Simulation summary

## alpha-cristobalite SiO$_{2}$ (101) surface carrying 4.9 × 10¹⁴ single silanols/cm², band of the O-H stretch of hydrogen-bonded OH bonded to Si (the higher in wavenumber of 2 such; one mode per cell) at the reacting site after the step O-H* + SiMe3(OEt) → O-SiMe2(OEt)* + CH4, 1.6 nm² cell
rev-vdW-DF2 results
remark: the product may have lower forms
mean length of the bonds involved in the stretch: 0.984 Å